formula	system	method	remark	initial-state Bader charge of Hf (no core hole) [e]	net Bader charge of the core-ionized hafnium atom, core-hole charge included [e]
bare m-HfO₂(001) surface	surface Hf atom (bonded to 6 O; 0.8 Å below the adsorbate-free surface's top heavy atom) beside intact adsorbed RuCp2, at a coverage of 0.95/nm²	r2SCAN on r2SCAN+rVV10 geometries	the surface is metastable, as it has a lower form; a bond of the surface opens	2.64	2.77